{"formula": "In2Nb3S6", "sg": "R32", "xc": "r2SCAN+rVV10", "shear modulus [GPa]": 29.5, "Young's modulus [GPa]": 69.9, "Poisson ratio (ν)": 0.19, "D_calc [g/cm3]": 4.92, "bulk modulus [GPa]": 24.4, "universal elastic anisotropy index": 3.7}
{"formula": "MoVGaO₆", "sg": "P4₂nm", "xc": "r2SCAN+U", "largest local spin moment inside an integration sphere [μB]": 0.84, "energy change from the most favourable altermagnetic order to the most favourable competing order [meV per magnetic atom]": -2.7}
{"formula": "GaAu₄La₂Ge₃", "sg": "P4̄m2", "xc": "r²SCAN", "Ga quadrupolar coupling constant CQ (absolute value) [MHz]": 26.6, "Ga NQR frequency ν_NQR (highest line) [MHz]": 13.3}
{"formula": "SnLa₃", "sg": "I4/mmm", "xc": "r²SCAN", "occupation n_5p per Sn atom": 2.8, "normalized first moment of the occupied Sn 5p projected density of states about EF [eV]": -1.94}
{"formula": "IrCs₄O₄", "sg": "I4/m", "xc": "r2SCAN+rVV10", "ΔE to next VB (same spin) [eV]": 0.59}
{"formula": "Ca2CoPdN", "sg": "P4/mmm", "xc": "r²SCAN", "CIE 1976 lightness": 73, "a* value": 5, "CIELAB yellow-blue coordinate b*": -4, "colour coordinate C* (CIELAB)": 6}
{"formula": "V₂AlScO₆", "sg": "P1", "xc": "r2SCAN+U", "CBM effective mass [m₀]": 8.10}
{"formula": "ordered Mg₀.₅Hg₀.₅S", "sg": "P4̄m2", "xc": "r²SCAN", "ratio of bulk to shear moduli (K/G)": 3.40, "longitudinal wave speed cL [km/s]": 4.07, "speed of sound (transverse waves) [km/s]": 1.87, "vm [km/s]": 2.11, "Debye temp. [K]": 217, "minimum lattice contribution to the thermal conductivity [W/m·K]": 0.52}
{"formula": "ordered Zr₀.₅Ti₀.₅W₂", "sg": "F4̄3m", "xc": "r²SCAN", "unscreened free-electron (Drude) plasma energy [eV]": 4.57, "lowest bulk plasmon energy [eV]": 20.62, "solar absorptance αs (opaque) [%]": 41, "luminous transmittance of a 10 nm thick film [%]": 13, "average interband contribution to Im(ε) in the 800–2500 nm range": 30}
{"formula": "LiGeBr3", "sg": "R3c", "xc": "r2SCAN+rVV10", "VB1–VB2 splitting [eV]": 0.66}
{"formula": "CaGaAl", "sg": "P-6m2", "xc": "r²SCAN", "Ga quadrupolar coupling constant CQ (absolute value) [MHz]": 37.0, "Ga NQR frequency ν_NQR (highest line) [MHz]": 18.5, "Al-site Vzz [×10²¹ V/m²]": 2.35, "aluminum electric field gradient (EFG) asymmetry parameter": 0.00, "Al quadrupolar coupling constant CQ (absolute value) [MHz]": 8.34, "Al NQR frequency ν_NQR (highest line) [MHz]": 2.50}
{"formula": "BaAgIn4", "sg": "Cmcm", "xc": "r²SCAN", "unscreened free-electron (Drude) plasma energy [eV]": 4.35, "minimum unscreened plasma energy over polarizations [eV]": 4.00, "lowest bulk plasmon energy [eV]": 10.68, "negative of the ratio of the real to the imaginary part of the permittivity at 633 nm": 0.96, "solar absorptance αs (opaque) [%]": 27, "luminous transmittance of a 10 nm thick film [%]": 24}